Al4RhIr3 in No. 10
functional: r²SCAN
DOS near EF (about ±0.2 eV): 0.481 states/eV per atom

GaSr2SiN in No. 11
functional: PET-OMat-S (machine-learned potential)
E_form: -0.61 eV atom⁻¹

SnPbBaO4 in No. 36
functional: LDA
calculated band gap: 2.71 eV

Ga4In3P4As3 in No. 160
functional: r²SCAN-L
calculated minimum direct energy gap: 0.354 eV

kawazulite (Bi2Te2Se), +3% strain applied along the [11-20] axis
functional: PET-MAD-S 1.6+D3(BJ) (machine-learned potential)
atomic volume: 32.9 Å3/atom

Pb2HgSr4 in No. 166
functional: LDA
atomic volume: 34.5 Å3/atom

ordered SnSe0.25S1.25Te0.5 in No. 1, in the unit cell of Pt4SeS5Te2
functional: v2-sregTM
DOS near EF (about ±0.4 eV): 0.181 states/eV per atom

GaCsTe2 in No. 40
functional: r²SCAN
directionally averaged hole effective mass (harmonic mean): 0.914 m_e

TiWS2Se2 in P-3m1
functional: r²SCAN
calculated band gap: 0.00 eV

NiCo4Fe4Mn in No. 99
functional: GAM
magnetization M: 2.11 μB/atom

CoCr8 in No. 139
functional: r²SCAN
DOS near EF (about ±0.2 eV): 0.784 states/eV per atom
spin polarization near the Fermi level: 17.78 %
maximum local spin moment: 1.721 μ_B

Al4NAs3 in No. 38
functional: GGA-PBEsol
atomic volume: 19.1 Å3/atom